{"formula": "Cr-substituted AlN in the zinc blende structure, with a Cr cation site fraction of 33.3%", "case": "fully relaxed, single Al₃₂Cr₁₆N₄₈ SQS", "xc": "r2SCAN+rVV10", "remark": "an electronic state is unsure", "volume per cation site [Å³]": 21.36, "net spin moment of the cell (from a start with parallel spins) [μB]": 48}
{"formula": "magnesium- and tin-codoped wurtzite AlN, with 8.33% and 8.33% of cation sites occupied, respectively", "case": "fully relaxed, single Al₄₀Mg₄Sn₄N₄₈ SQS", "xc": "r2SCAN+rVV10", "volume per cation site [Å³]": 21.77, "c/a ratio": 1.598, "mean internal parameter u": 0.3826}
{"formula": "vacancy-compensated Mg-doped Pca2₁ Hf₀.₅Zr₀.₅O₂, Mg on 3.12% of cation sites and vacancies on 1.56% of O sites", "case": "(111) layer under equibiaxial strain of -3%, one Zr₁₆Hf₁₅MgO₆₃ special quasi-random cell, domain-wall-free polarization reversal through the tetragonal phase", "xc": "r2SCAN+rVV10", "remark": "the tetragonal structure is no minimum here, so the path may pass by others", "volume per cation site (at the transition state) [Å³]": 32.95, "calculated band gap (at the transition state) [eV]": 4.2}
{"formula": "vacancy-compensated Mg-doped Pca2₁ ZrO₂, Mg on 3.12% of cation sites and vacancies on 1.56% of O sites", "case": "(001) film, biaxial strain ε = +2%, one Zr₃₁MgO₆₃ quasirandom cell, lowest-lying unconstrained +P to −P path found, 32 f.u.", "xc": "r2SCAN+rVV10", "volume per cation site (at the transition state) [Å³]": 34.98, "calculated band gap (at the transition state) [eV]": 4.1}
{"formula": "Sc-substituted ZnO in the rocksalt structure (cation-site occupancy: 4.17% Sc, 2.08% compensating vacancies)", "case": "fully relaxed, single Zn₄₅Sc₂O₄₈ SQS", "xc": "r2SCAN+rVV10", "volume per cation site [Å³]": 19.32}
{"formula": "Sc-doped orthorhombic Pbcn HfO₂ with 12.5% of cation sites doped and charge-compensating O vacancies on 3.12% of O sites", "case": "fully relaxed, single Hf₂₈Sc₄O₆₂ SQS", "xc": "r2SCAN+rVV10", "volume per cation site [Å³]": 36.06}
{"formula": "vacancy-compensated Y-doped Pca2₁ Hf₀.₅Zr₀.₅O₂, Y on 6.25% of cation sites and vacancies on 1.56% of O sites", "case": "(001) layer under equibiaxial strain of -1%, one Hf₁₅Zr₁₅Y₂O₆₃ special quasi-random cell, domain-wall-free polarization reversal through the tetragonal phase", "xc": "r2SCAN+rVV10", "volume per cation site (at the transition state) [Å³]": 33.39, "calculated band gap (at the transition state) [eV]": 4.2}
{"formula": "wz-GaN with a cation-site Sc concentration of 33.3%", "case": "fully relaxed, single Ga₃₂Sc₁₆N₄₈ SQS", "xc": "r2SCAN+rVV10", "volume per cation site [Å³]": 24.46, "c/a ratio": 1.573, "mean internal parameter u": 0.3864}
{"formula": "wz-ZnO with a cation-site Cd concentration of 25%", "case": "(0001) film, in-plane biaxial strain +3%, a single quasi-random Zn₃₆Cd₁₂O₄₈ configuration", "xc": "r2SCAN+rVV10", "volume per cation site [Å³]": 25.76, "c/a ratio": 1.489, "mean internal parameter u": 0.4032, "mean in-plane stress (positive if tensile) [GPa]": 4.7}
{"formula": "non-polar orthorhombic (Pbcn) Hf0.5Zr0.5O2 with Sc on 6.25% of the cation sites and compensating vacancies on 1.56% of the O sites", "case": "stress-free, one quasi-random Hf15Zr15Sc2O63 cell", "xc": "r2SCAN+rVV10", "volume per cation site [Å³]": 36.46}
{"formula": "polar orthorhombic Hf₀.₅Zr₀.₅O₂ (space group Pca2_1) with 6.25% of the cations replaced by Nb and 3.12% of the anions replaced by N", "case": "σ = 0, one Hf₁₅Zr₁₅Nb₂O₆₂N₂ SQS supercell, coherent polarization reversal with polar/spacer layer exchange", "xc": "r2SCAN+rVV10", "remark": "another path to the same state is lower", "volume per cation site (at the transition state) [Å³]": 35.61, "calculated band gap (at the transition state) [eV]": 3.8}
{"formula": "wz-Ga₀.₇₅Sc₀.₂₅N with a cation-site B concentration of 2.08%", "case": "fully relaxed, single Ga₃₅Sc₁₂BN₄₈ SQS", "xc": "r2SCAN+rVV10", "volume per cation site [Å³]": 23.71, "c/a ratio": 1.586, "mean internal parameter u": 0.3843}
{"formula": "Al:HfO₂ in the antipolar Pbca phase, 6.25 cation% Al, with compensating V_O on 1.56% of O sites", "case": "-2% biaxial strain relative to the polar phase's (001) plane, lowest-energy orientation for this phase, one Hf₃₀Al₂O₆₃ SQS cell", "xc": "r2SCAN+rVV10", "volume per cation site [Å³]": 32.54, "mean in-plane stress (positive if tensile) [GPa]": 0.9}
{"formula": "Si-alloyed polar Pca2₁ HfO₂ with Si on 6.25% of cation sites", "case": "(001)-oriented film at -3% epitaxial strain, biaxial, one Hf₃₀Si₂O₆₄ special quasirandom structure, uniform switching through the Pbcm phase, oxygen ions passing through the cation planes", "xc": "r2SCAN+rVV10", "volume per cation site (at the transition state) [Å³]": 31.50, "calculated band gap (at the transition state) [eV]": 4.5}
{"formula": "w-AlN", "case": "(0001) thin film, +2% epitaxial strain, lowest unconstrained path found for ferroelectric switching of 48 f.u.", "xc": "r2SCAN+rVV10", "volume per cation site (at the transition state) [Å³]": 21.54, "c/a ratio (at the transition state)": 1.568, "calculated band gap (at the transition state) [eV]": 4.1}
{"formula": "antipolar orthorhombic (Pbca) ZrO2 with Sr on 3.12% of the cation sites and compensating vacancies on 1.56% of the O sites", "case": "clamped to the polar phase's (001) plane at -1% biaxial strain, in its own lowest orientation, one quasi-random Zr31SrO63 cell", "xc": "r2SCAN+rVV10", "volume per cation site [Å³]": 33.66, "mean in-plane stress (positive if tensile) [GPa]": -3.0}
{"formula": "Te-alloyed polar Pca2₁ HfO₂ with Te on 12.5% of cation sites", "case": "fully relaxed, single Hf₂₈Te₄O₆₄ SQS", "xc": "r2SCAN+rVV10", "volume per cation site [Å³]": 33.78, "mean polar displacement of the anions from their fluorite sites [Å]": 0.265}
{"formula": "wz-GaN with a cation-site Gd concentration of 16.7%", "case": "(0001) film, biaxial strain ε = 0%, one Ga₄₀Gd₈N₄₈ quasirandom cell, lowest-lying unconstrained +P to −P path found, 48 f.u.", "xc": "r2SCAN+rVV10", "remark": "4f levels left out", "volume per cation site (at the transition state) [Å³]": 25.19, "c/a ratio (at the transition state)": 1.633, "calculated band gap (at the transition state) [eV]": 2.0}
{"formula": "Hf₀.₅Zr₀.₅O₂ with the tetragonal P42/nmc structure", "case": "-1% biaxial strain relative to the polar phase's (111) plane, lowest-energy orientation for this phase, one Hf₁₆Zr₁₆O₆₄ SQS cell", "xc": "r2SCAN+rVV10", "volume per cation site [Å³]": 33.10, "mean in-plane stress (positive if tensile) [GPa]": -1.9}
{"formula": "vanadium- and nitrogen-doped HfO₂ in the nonpolar Pbcn o-phase (12.5% of cation sites and 6.25% of anion sites, respectively)", "case": "fully relaxed, single Hf₂₈V₄O₆₀N₄ SQS", "xc": "r2SCAN+rVV10", "volume per cation site [Å³]": 35.53}
{"formula": "wz-Al₀.₆₇Sc₀.₃₃N with a cation-site La concentration of 4.17%", "case": "0 GPa, one Al₃₀Sc₁₆La₂N₄₈ quasirandom supercell, lowest of the unconstrained ferroelectric switching paths found, 48 formula units", "xc": "r2SCAN+rVV10", "volume per cation site (at the transition state) [Å³]": 24.03, "c/a ratio (at the transition state)": 1.537, "calculated band gap (at the transition state) [eV]": 3.0}
{"formula": "Ca:ZrO₂ in the antipolar Pbca phase, 3.12 cation% Ca, with compensating V_O on 1.56% of O sites", "case": "-1% biaxial strain relative to the polar phase's (111) plane, lowest-energy orientation for this phase, one Zr₃₁CaO₆₃ SQS cell", "xc": "r2SCAN+rVV10", "volume per cation site [Å³]": 33.58, "mean in-plane stress (positive if tensile) [GPa]": -2.6}
{"formula": "wurtzite polymorph of ZnO missing 6.25% of its lattice oxygen with the resulting vacancies uncompensated", "case": "unstrained Zn₄₈O₄₅ supercell", "xc": "r2SCAN+rVV10", "volume per cation site [Å³]": 22.68, "c/a ratio": 1.608, "mean internal parameter u": 0.3828}
{"formula": "zinc- and hafnium-codoped wurtzite AlN, with 4.17% and 4.17% of cation sites occupied, respectively", "case": "0 GPa, one Al₄₄Zn₂Hf₂N₄₈ quasirandom supercell, lowest of the unconstrained ferroelectric switching paths found, 48 formula units", "xc": "r2SCAN+rVV10", "volume per cation site (at the transition state) [Å³]": 21.61, "c/a ratio (at the transition state)": 1.615, "calculated band gap (at the transition state) [eV]": 3.7}